Crystal & Symmetry & Method & Remark & Result & expt. \\
\hline
orthorhombic SrHgPBr & Pmm2 & DFT-PBE & - & computed E$_{gap}$ 0.88 eV & - \\
AlB2-type HfB$_2$ & P6/mmm & MS2 & doubtful: it includes the strain energy of another functional's geometry & heat of formation -1.02 eV atom⁻¹ & formation enthalpy -336.6 kJ/mol, or -1.163 eV/atom (hexagonal, 298 K) \\